Computed values

crystal & symmetry & case & functional & remark & net magnetic moment μ [μ_B/atom] \\
\hline
Ca₂V₃O₈ & C2/m & +1.5% biaxial strain in the (001) plane & DFT-PBEsol & - & 0.23 \\
YCrFeCoC & Pmmm & -4.5% biaxial strain in the (001) plane, other dimensions held & DFT-HSE06 & - & 0.78 \\
Ba₄NiAsO₈ & Cmmm & on the lattice of Ba4NiSbO8 & DFT-PBEsol & - & 0.07 \\
RaCrS₂ & P4/nmm & - & TASK & - & 1.00 \\
Ti₃VCrN₅ & R3m & - & TM & - & 0.21 \\
lanthanum pentanickel & P6/mmm & on the lattice of PuNi5 & BEEF-vdW & - & 0.22 \\
Co7In & Fm-3m & - & DFT-PBEsol & - & 1.30 \\
FeSb₂O₆ & P3̄1m & P-31m order with 33% unlike pairs & DFT-PBEsol & - & 0.22 \\
MoCo₇ & P6̄m2 & - & MS-B86bl & doubtful & 0.96 \\
Ni8AgAu3 & P-6m2 & - & DFT-PBEsol & - & 0.28 \\
KFeSe₂ & C2/c & +1.5% biaxial strain in the (001) plane, other dimensions held & TASK & - & 0.00 \\
Gd₂B₃C₂ & Cmmm & +0.75% uniaxial strain along [001] & r²SCAN+SOC & - & 2.05 \\